{"formula": "KNbO₃ perovskite", "case": "film orientation (110), biaxial strain -2%, space group Amm2 (No. 38), pseudocubic frame with a ≤ b", "xc": "r2SCAN+rVV10", "remark": "not checked against measurements; the cell is polar, so this may be a frozen ferroelectric's response", "polarization P from ionic displacements and formal charges [μC/cm²]": 25.6}
{"formula": "NaCl-type MgO–BeO superlattice with (111) orientation", "case": "1 and 1 cation planes in turn, stress-free, space group R32, pseudocubic axes a ≤ b ≤ c", "xc": "LDA", "remark": "not checked against measurements; the rock-salt cell is probably only metastable; functionals disagree on whether it's polar; the structure is a saddle, not a minimum", "polarization P from ionic displacements and formal charges [μC/cm²]": 0.0}
{"formula": "Ruddlesden-Popper Sr₄Ti₃O₁₀ with 4 Sr replaced by Pb per 2 formula units", "case": "lowest-energy ordering found, stress-free, space group P1, RP reference cell with a ≤ b", "xc": "LDA", "remark": "not checked against measurements; the cell is polar, so this may be a frozen ferroelectric's response; includes local shifts around the defects", "polarization P from ionic displacements and formal charges [μC/cm²]": 2.9}
{"formula": "perovskite BaTiO₃ with 4 K on the Ba site and 4 Nb on the Ti site in 8 formula units", "case": "single quasirandom supercell relaxed to zero stress, Cc, pseudocubic axes ordered a ≤ b ≤ c", "xc": "PBEsol", "remark": "not checked against measurements; the cell is polar, so this may be a frozen ferroelectric's response; includes local shifts around the defects", "polarization P from ionic displacements and formal charges [μC/cm²]": 13.3}
{"formula": "perovskite (CaTiO₃)_8 containing 4 Ca-site Nd and 4 Ti-site Al", "case": "one quasirandom arrangement, vanishing stress tensor, sp. gr. P1, pseudocubic directions labeled so that a ≤ b ≤ c", "xc": "PBEsol", "remark": "not checked against measurements; the perovskite cell's tilts and polarity may come from its cation order; the cell is polar, so this may be a frozen ferroelectric's response; includes local shifts around the defects", "polarization P from ionic displacements and formal charges [μC/cm²]": 2.2}
{"formula": "8-formula-unit perovskite SrZrO₃ cell containing 1 W in place of Zr and 1 vacant Sr site", "case": "minimum-energy configuration among those sampled, fully optimized, P1 symmetry, a ≤ b ≤ c in pseudocubic notation", "xc": "LDA", "remark": "not checked against measurements; the cell is polar, so this may be a frozen ferroelectric's response; includes local shifts around the defects", "polarization P from ionic displacements and formal charges [μC/cm²]": 7.3}
{"formula": "perovskite (CaTiO₃)_8 containing 2 Ca-site Na and 2 Ti-site Nb", "case": "one quasirandom arrangement, vanishing stress tensor, sp. gr. P1, pseudocubic directions labeled so that a ≤ b ≤ c", "xc": "LDA", "remark": "not checked against measurements; the perovskite cell's tilts and polarity may come from its cation order; the cell is polar, so this may be a frozen ferroelectric's response; includes local shifts around the defects", "polarization P from ionic displacements and formal charges [μC/cm²]": 14.7}
{"formula": "perovskite BaTiO₃ with 2 Ba replaced by Pb in a supercell of 8 formula units", "case": "solid solution modeled by a single SQS, zero applied stress, Cm space group, a ≤ b ≤ c in pseudocubic notation", "xc": "r2SCAN+rVV10", "remark": "not checked against measurements; the cell is polar, so this may be a frozen ferroelectric's response; includes local shifts around the defects", "polarization P from ionic displacements and formal charges [μC/cm²]": 28.9}
{"formula": "perovskite (SrZrO₃)_8 containing 1 Zr-site Nb and 1 O-site N", "case": "minimum-energy configuration among those sampled, fully optimized, P1 symmetry, a ≤ b ≤ c in pseudocubic notation", "xc": "PBEsol", "remark": "not checked against measurements; the cell is polar, so this may be a frozen ferroelectric's response; includes local shifts around the defects", "polarization P from ionic displacements and formal charges [μC/cm²]": 4.7}
{"formula": "8-formula-unit perovskite BaZrO₃ cell containing 2 Er in place of Zr and 1 vacant O site", "case": "lowest-energy arrangement found, fully relaxed cell, space group Pmm2, pseudocubic a ≤ b ≤ c", "xc": "PBEsol", "remark": "not checked against measurements; the cell is polar, so this may be a frozen ferroelectric's response; includes local shifts around the defects", "polarization P from ionic displacements and formal charges [μC/cm²]": 2.2}
{"formula": "perovskite SrZrO3 with 1 Sr for Zr and 1 O vacancy in 8 formula units", "case": "lowest arrangement found, stress-free, space group P1, pseudocubic axes a ≤ b ≤ c", "xc": "LDA", "remark": "not checked against measurements; the cell is polar, so this may be a frozen ferroelectric's response; includes local shifts around the defects", "polarization P from ionic displacements and formal charges [μC/cm²]": 12.6}
{"formula": "La/V co-substituted rutile TiO₂ (1 La and 1 V per 16 f.u., each replacing one Ti)", "case": "lowest-energy arrangement identified, zero stress, space group P1, ideal rutile cell setting with a ≤ b", "xc": "LDA", "remark": "not checked against measurements; the rutile cell is partly reconstructed; the rutile cell can't hold a distortion that may lower it; the cell is polar, so this may be a frozen ferroelectric's response; undoped rutile TiO2 comes out much too soft; includes local shifts around the defects", "polarization P from ionic displacements and formal charges [μC/cm²]": 6.4}
{"formula": "a (001) superlattice of perovskite SrTiO3 and SrZrO3", "case": "1 and 3 cation planes in turn, stress-free, space group Pc, pseudocubic axes a ≤ b", "xc": "r2SCAN+rVV10", "remark": "not checked against measurements; the cell is polar, so this may be a frozen ferroelectric's response; omits the quantum motion that keeps real SrTiO3 non-polar", "polarization P from ionic displacements and formal charges [μC/cm²]": 7.3}
{"formula": "anatase TiO₂ co-doped with 2 La and 1 W on Ti sites per 16 formula units", "case": "space group P1, fully optimized lattice, most stable atomic arrangement found, axes referred to ideal anatase with a ≤ b", "xc": "r2SCAN+rVV10", "remark": "not checked against measurements; the cell is polar, so this may be a frozen ferroelectric's response; includes local shifts around the defects", "polarization P from ionic displacements and formal charges [μC/cm²]": 4.7}
{"formula": "rutile TiO2", "case": "(101) film clamped to the lattice of SnO2, space group P1, the ideal rutile cell's axes", "xc": "r2SCAN+rVV10", "remark": "not checked against measurements; functionals disagree on how polar it is; the cell is polar, so this may be a frozen ferroelectric's response; undoped rutile TiO2 comes out much too soft", "polarization P from ionic displacements and formal charges [μC/cm²]": 1.2}
{"formula": "BaTiO₃ (perovskite, 8 f.u.) with Al-for-Ti substitution (×1) and interstitial H (×1)", "case": "minimum-energy configuration among those sampled, fully optimized, P1 symmetry, a ≤ b ≤ c in pseudocubic notation", "xc": "LDA", "remark": "not checked against measurements; the cell is polar, so this may be a frozen ferroelectric's response; includes local shifts around the defects", "polarization P from ionic displacements and formal charges [μC/cm²]": 15.7}